Computed values

gaseous MoO2Cl(NMe2), name: chloro(dimethylamido)dioxomolybdenum | G0W0@ωB97X-D3(BJ)//ωB97X-D3(BJ) (remark: not checked against measurements) | vertical ionization energy from occupied level 19 (counted from the HOMO, degenerate levels as one): 28.6 eV
gaseous Fe(CO)2(NO)2, name: dicarbonyldinitrosyliron | G0W0@ωB97X-D3(BJ)//ωB97X-D3(BJ) (remark: not checked against measurements; spin-contaminated) | vertical ionization energy from occupied level 19 (counted from the HOMO, degenerate levels as one): 17.7 eV | vertical ionization energy from occupied level 20 (counted from the HOMO, degenerate levels as one): 19.8 eV | vertical ionization energy from occupied level 21 (counted from the HOMO, degenerate levels as one): 20.8 eV | vertical ionization energy from occupied level 22 (counted from the HOMO, degenerate levels as one): 21.3 eV | vertical ionization energy from occupied level 23 (counted from the HOMO, degenerate levels as one): 22.3 eV | vertical ionization energy from occupied level 24 (counted from the HOMO, degenerate levels as one): 22.8 eV
gaseous Ag(Me-amd), name: (N,N'-dimethylacetamidinato)silver | G0W0@ωB97X-D3(BJ)//ωB97X-D3(BJ) (remark: not checked against measurements) | vertical ionization energy from occupied level 19 (counted from the HOMO, degenerate levels as one): 25.7 eV | vertical ionization energy from occupied level 20 (counted from the HOMO, degenerate levels as one): 28.0 eV
gaseous ZrCp(NMe2)2, name: (cyclopentadienyl)bis(dimethylamido)zirconium | G0W0@ωB97X-D3(BJ)//ωB97X-D3(BJ) (remark: not checked against measurements) | vertical ionization energy from occupied level 19 (counted from the HOMO, degenerate levels as one): 19.6 eV | vertical ionization energy from occupied level 20 (counted from the HOMO, degenerate levels as one): 22.5 eV | vertical ionization energy from occupied level 21 (counted from the HOMO, degenerate levels as one): 26.6 eV | vertical ionization energy from occupied level 22 (counted from the HOMO, degenerate levels as one): 26.7 eV | vertical ionization energy from occupied level 23 (counted from the HOMO, degenerate levels as one): 26.8 eV | vertical ionization energy from occupied level 24 (counted from the HOMO, degenerate levels as one): 34.8 eV
gaseous Si(OH)(OEt)3, name: triethoxy(hydroxy)silane | G0W0@ωB97X-D3(BJ)//ωB97X-D3(BJ) | vertical ionization energy from occupied level 19 (counted from the HOMO, degenerate levels as one): 18.5 eV